Calculations on Ni2TiO4 (space group Fd-3m, cubic) with PBEsol+DMFT at 600 K yield a magnetic ions' share of the states at the poorer edge of the gap by DMFT, taken as 0 if there is no gap or a wide band sets it of 4 %.
With r2SCAN+rVV10, we obtain for YSb3Se6 (space group P21/m, monoclinic) a density of 5.40 g/cm³ and a cohesive energy of 3.63 eV/atom.
Calculations on Ho2CTe (space group P63/mmc, hexagonal) with r2SCAN+rVV10 yield a shear modulus of 66 GPa and a Young's modulus of 163 GPa.
Calculations on YNiSb (space group F-43m) with HSE06 hybrid DFT yield a calculated least direct gap of 1.50 eV.
With r2SCAN meta-GGA, we obtain for Sr2ZrTiO6 (space group Fm-3m, cubic) a calculated band gap of 2.9 eV.
Calculations on BeAl2SiN4 (space group Pc, monoclinic) with HSE06 hybrid DFT yield a strongest Raman line above 50 cm⁻¹ in HSE06 of 619 cm⁻¹, a scattering efficiency of the strongest Raman line above 50 cm⁻¹ in HSE06 of 13.4 10⁻⁹ per cm and steradian, a scattering efficiency of all the Raman lines above 50 cm⁻¹, longitudinal ones aside, in HSE06 of 124.8 10⁻⁹ per cm and steradian, a share of the strongest Raman line in the spectrum's area, in HSE06 of 11 % and a highest vibration at Γ, without the longitudinal shift, in HSE06 of 919 cm⁻¹.
Calculations on P2O3F4 (space group Pcca, orthorhombic) with HSE06+D3 yield a calculated least direct gap of 7.85 eV, a density of 2.41 g/cm³ and an energy above competing phases of 4 meV/atom.
With HSE06 hybrid DFT, we obtain for LuTa7O19 (space group P-6c2, hexagonal) a calculated band gap of 4.8 eV.